Calculated properties

[r2SCAN] hexagonal AlPdTb: optical reflectivity R at 450 nm = 49 %, optical reflectivity R at 550 nm = 48 %, optical reflectivity R at 633 nm = 52 %, optical reflectivity R at 650 nm = 52 %
[r2SCAN+rVV10] HfTlH2Cl8 [C2/m]: optical reflectivity R at 450 nm = 11 %, optical reflectivity R at 550 nm = 10 %, optical reflectivity R at 633 nm = 9 %, optical reflectivity R at 650 nm = 9 %